{"formula": "PbCoMg", "sg": "P4/nmm", "xc": "WC", "calculated band gap [eV]": 0.00}
{"formula": "TaAuH₆", "sg": "R3̄m", "xc": "RPA@r²SCAN", "E_f [eV/atom]": 0.56}
{"formula": "Co₆IrCu₂Ru₆", "sg": "Cm", "case": "uniaxial [001] strain of +0.8%", "xc": "DFT (PBEsol)", "remark": "not the ground state", "net magnetization [μB per atom]": 0.45}
{"formula": "Al₈Au₂PdZnY₄", "sg": "Cm", "case": "uniaxial [001] strain of +3%, laterally clamped", "xc": "DFT (r2SCAN)", "mean NN distance [Å]": 2.732, "minimum first-shell distance around Zn [Å]": 2.725, "maximum distance from Zn to its first-shell neighbors [Å]": 3.142}
{"formula": "SiSb4Te7", "sg": "P-3m1", "case": "-2.4% biaxial strain in the (0001) plane", "xc": "hybrid DFT (HSE06)", "calculated minimum direct band gap [eV]": 0.491}
{"formula": "ReNb", "sg": "Cmmm", "xc": "DFT (PBEsol)", "mean density of states in a window of roughly ±0.2 eV centred on EF [states/eV per atom]": 0.573, "average electron speed at the Fermi level [10⁵ m/s]": 7.194}
{"formula": "tetragonal SRO", "sg": "I4/mcm", "observed": "SrRuO3 (orthorhombic perovskite, Pnma): saturation moment per atom = 0.28 μB", "xc": "vdW-DF-C09", "net magnetization [μB per atom]": 0.30}
{"formula": "HfTaS2Se2", "sg": "C2/m", "case": "-1.5% biaxial strain in the (100) plane", "xc": "r²SCAN+D3(BJ)", "maximum distance from S to its first-shell neighbors [Å]": 2.515, "strain perpendicular to the (100) plane [%]": 0.597}
{"formula": "Mo3AsP2", "sg": "R32", "case": "R32 order with 42% unlike pairs", "xc": "DFT (PBEsol)", "calculated band gap [eV]": 0.00}
{"formula": "AlGaS₃", "sg": "Cmc2₁", "xc": "HSE12", "calculated band gap [eV]": 3.83}
{"formula": "Co5Si", "sg": "Cmmm", "case": "on the lattice of Co5Ge", "xc": "BEEF-vdW", "mean density of states in a window of roughly ±0.2 eV centred on EF [states/eV per atom]": 1.242, "spin polarization near the Fermi level [%]": -68.09, "maximum site-projected spin moment [Bohr magnetons]": 1.528}
{"formula": "WV2S4Se2", "sg": "P-6m2", "case": "on the lattice of WTa2S4Se2", "xc": "r²SCAN+D3(BJ)", "mean NN distance [Å]": 2.444, "mean V-site bond distance (CN = 6) [Å]": 2.400}
{"formula": "Ni₃Ti", "sg": "Pmmn", "xc": "vdW-DF-cx", "reflectance (589 nm) [%]": 59.60, "refractive index at 589 nm": 4.349, "imaginary refractive index (589 nm)": 3.801, "refractive index at 193 nm": 0.896, "imaginary refractive index (193 nm)": 1.893}
{"formula": "CO2", "sg": "Pbcn", "xc": "DFT (r2SCAN)", "average electron effective mass [m_e]": 0.72}
{"formula": "GaIn₂As₃", "sg": "I4/mmm", "xc": "PET-MAD-S 1.6 (machine-learned potential)", "cell volume per atom [Å³/atom]": 21.7}
{"formula": "AuNb₂", "sg": "C2/m", "xc": "PET-OMat-S (machine-learned potential)", "cell volume per atom [Å³/atom]": 18.1}